compound  system  theory  remark  stable charge state across the Si0.5Ge0.5 band gap [e]
a Ge dangling bond (backed by two Si and one Ge) with added H near the interface of SiO2 on relaxed Si0.5Ge0.5(001)  0.6 Å into the Si0.5Ge0.5 from interface 2  HISS  one site in one model; shallow levels aren't counted; a lower structure may be missing  0.00